First-principles data

Compound  Method  Shortest Si–W bond length between adsorbate and surface [angstrom]  Intramolecular Si–Br bond length of the adsorbed species [angstrom]
SiBr/W(110) adsorption system  rev-vdW-DF2  2.46  2.24